Calculated properties

When triclinic C₁₀H₁₀CuN₂O₄ in P1̄ is calculated with r2SCAN+rVV10, the average spin moment per Cu atom including induced moments is 1 Bohr magnetons.
When double perovskite Ba₂CoMoO₆ is calculated with r2SCAN+U, the average spin moment per Co atom including induced moments is 3 Bohr magnetons.
We ran r2SCAN+U on hexagonal EuAg₅ in P6/mmm and found that its average spin moment per Eu atom including induced moments is 7.31 Bohr magnetons.
When tetragonal MoPt₁₂Al₃ in P4/mmm is calculated with r²SCAN, the average spin moment per Mo atom including induced moments is 0.68 Bohr magnetons.
When Na6CoCl8 in R-3m is calculated with r2SCAN+U, the average spin moment per Co atom including induced moments is 3 Bohr magnetons.
We ran r2SCAN+U on monoclinic Na₃V(BO₃)(PO₄) in P2₁/m and found that its average spin moment per V atom including induced moments is 2 Bohr magnetons.
When tetragonal LaFeCoSi₂ in I4̄m2 is calculated with r²SCAN, the average spin moment per Fe atom including induced moments is 1.34 Bohr magnetons and the average spin moment per Co atom including induced moments is 0.86 Bohr magnetons.
We ran r²SCAN on cubic BiCu₃Ni₄O₁₂ in Im3̄ and found that its average spin moment per Ni atom including induced moments is 1 Bohr magnetons.